Computed values

Task: estimate the r2SCAN+rVV10 result for a neutral Hf vacancy in HfAsSe in #71 (Hf-rich conditions).
Answer: formation energy 6.14 eV

Task: estimate the r2SCAN+rVV10 result for a neutral Ge vacancy in Ge3AsTe4 in Imm2 (Ge-rich).
Answer: formation energy -0.68 eV